| crystal | case | method | remark | result |
|---|---|---|---|---|
| clean Ge(100)-p(2×2) surface with asymmetric dimers | surface Ge atom (bonded to 3 Ge, and to Cl of the adsorbate; 0.5 Å below the adsorbate-free surface's top heavy atom; one of 2 alike) beside reacted Cl2 (split into 2 × Cl (on Ge)), at a coverage of 0.78/nm² | r2SCAN ΔSCF on r2SCAN+rVV10 geometries | a 3p hole stands in for the 3d one; other products may be lower | core-level Ge 3d5/2 binding energy (from the vacuum level of the adsorbate-free surface, calibrated to one measured line) 34.24 eV; core-level Ge 3d5/2 binding-energy shift (relative to the substrate's own line) 0.44 eV; initial-state part of the Ge 3d5/2 shift (relative to the substrate's own line) 0.26 eV; final-state (screening) part of the Ge 3d5/2 shift (relative to the substrate's own line) 0.18 eV |
| H-terminated Si0.5Ge0.5(100)-(2×1) (one H per dimer atom) | surface Ge atom (bonded to 2 H and 2 Ge; 0.1 Å above the adsorbate-free surface's top heavy atom) beside intact adsorbed O3, at a coverage of 0.82/nm² | HSE06 ΔSCF on r2SCAN+rVV10 geometries | one random arrangement of the alloy; a 3p hole stands in for the 3d one; at best metastable, as a reacted form is lower; a bond of the surface opens | core-level Ge 3d5/2 binding energy (from the vacuum level of the adsorbate-free surface, calibrated to one measured line) 34.10 eV; core-level Ge 3d5/2 binding-energy shift (relative to the substrate's own line) 0.41 eV |
| adsorbate-free Cu (111) facet | Ge atom (in F3Ge; bonded to 3 F, and to Cu of the surface) of reacted GeF4 (split into F3Ge (on Cu) and F (on Cu)), at a coverage of 1.14/nm² | RPBE ΔSCF on r2SCAN+rVV10 geometries | its lab check passed, but had no case like this; a 3p hole stands in for the 3d one; other products may be lower | core-level Ge 3d5/2 binding energy (from the Fermi level, calibrated to one measured line) 30.48 eV |